## C2 O5 Tl2 (C2/c)
a fit to the RPA's screening (on r²SCAN's bands) results
inverse range of the screening: 1.29 Å⁻¹

## LiZn2AlSe4 (I-4)
a fit to the RPA's screening (on r²SCAN's bands) results
inverse range of the screening: 1.19 Å⁻¹

## Cs3BrCl2 (P4/mmm)
a fit to the RPA's screening (on r²SCAN's bands) results
inverse range of the screening: 1.25 Å⁻¹

## potassium iodate (KIO₃) (R3c)
a fit to the RPA's screening (on r²SCAN's bands) results
inverse range of the screening: 1.31 Å⁻¹

## Bi1 Cl2 I1 (P1̄)
a fit to the RPA's screening (on r²SCAN's bands) results
inverse range of the screening: 1.14 Å⁻¹

## zinc selenide (ZnSe) (P3̄m1)
a fit to the RPA's screening (on r²SCAN's bands) results
inverse range of the screening: 1.23 Å⁻¹

## ordered NaI₀.₂Cl₀.₈ (I4/m)
a fit to the RPA's screening (on r²SCAN's bands) results
inverse range of the screening: 1.21 Å⁻¹

## wurtzite lithium chloride
a fit to the RPA's screening (on r²SCAN's bands) results
inverse range of the screening: 1.24 Å⁻¹

## B3 Cl7 N3 Na7 (Pmm2)
a fit to the RPA's screening (on r²SCAN's bands) results
inverse range of the screening: 1.24 Å⁻¹

## Br3 Li1 Sn1 (R3c)
a fit to the RPA's screening (on r²SCAN's bands) results
inverse range of the screening: 1.15 Å⁻¹

## boron nitride (BN) (F4̄3m)
a fit to the RPA's screening (on r²SCAN's bands) results
inverse range of the screening: 1.66 Å⁻¹

## Na5(N3)Cl4 (R-3m)
a fit to the RPA's screening (on r²SCAN's bands) results
inverse range of the screening: 1.26 Å⁻¹